First-principles data

Crystal; Symmetry; Case; Theory; VBM depth below vacuum [eV]
Sr2Ge3O8(31-1) slab; C2/m, No. 12; terminated by O over O and Ge, from the bulk band edges; DFT (r2SCAN); 6.5
barium lanthanum nickel oxide (BaLa2NiO5); Immm, No. 71; (011) surface, terminated by half a plane of Ba over O, from the bulk band edges; hybrid DFT (HSE06); 3.6
CHKN2(010) slab; P212121, No. 19; terminated by H over H and CN2, from the bulk band edges; r²SCAN+rVV10; 4.9
Ba6As3P(001) slab; P21/c, No. 14; terminated by half a plane of Ba2As2 over 2 Ba, from the bulk band edges; r²SCAN+rVV10; 2.7
Eu2W3O12; C2/c; (001) surface, ending in O over WO, from the bulk band edges; DFT (r2SCAN); 7.6
Ge2TeS(10-1) slab; P21/m, No. 11; terminated by Te over Ge, from the bulk band edges; hybrid DFT (HSE06); 4.7
RbCON4H(001) slab; P-1, No. 2; terminated by O over C, from the bulk band edges; DFT (r2SCAN); 5.5
titanium niobium oxide (TiNb3O6); R-3, No. 148; (10-11) surface, terminated by O over O and Nb, from the bulk band edges; r²SCAN+U; 4.6
rubidium ruthenium oxide (Rb2RuO4); Pnma, No. 62; (101) surface, terminated by 2 O over Rb, from the bulk band edges; DFT (r2SCAN); 4.0
Ba2SiTe4; P21/m; (10-1) surface, ending in Ba over Te, from the bulk band edges; r²SCAN+rVV10; 4.2
lithium tantalum niobium oxide (Li8TaNb7O24); R3, No. 146; (10-10) surface, terminated by 4 O over Li4Nb4O4, from the bulk band edges; hybrid DFT (HSE06); 8.5
calcium titanium oxide (Ca2TiO4); I4/mmm, No. 139; (103) surface, terminated by half a plane of O over Ca, from the bulk band edges; DFT (r2SCAN); 6.4
calcium aluminum germanide (Ca10Al6Ge9); R-3m, No. 166; (01-12) surface, terminated by Al over Ge, from the bulk band edges; hybrid DFT (HSE06); 3.5
sodium indium oxide (NaInO2); R-3m, No. 166; (0001) surface, terminated by half a plane of Na over O, from the bulk band edges; DFT (r2SCAN); 2.6
infinite-layer CaCuO2(100) slab; -; terminated by CaO over CuO, from the bulk band edges; hybrid DFT (HSE06); 4.6
chalcopyrite AgAlSe2(101) slab; -; terminated by Se over Al, from the bulk band edges; hybrid DFT (HSE06); 6.5